DFT results

We ran HSE06 hybrid DFT on a $\mathrm{Gd_{C}}$ center in diamond (C) (remark: 4f levels left out) and found that its (2+/+) level relative to the valence band maximum is 0.08 eV, its (2+/+) level's depth below the conduction band minimum is 5.23 eV, its (+/0) level relative to the valence band maximum is 1.21 eV, its (+/0) level's depth below the conduction band minimum is 4.09 eV, its (0/-) level relative to the valence band maximum is 2.39 eV and its (0/-) level's depth below the conduction band minimum is 2.91 eV.
When O on N's site in InGa3N4 in Cm (site 2a at 0.43 0 0.74) is calculated with HSE06 hybrid DFT, the (+/0) level relative to the valence band maximum is 2.16 eV and the (+/0) level's depth below the conduction band minimum is 0.02 eV.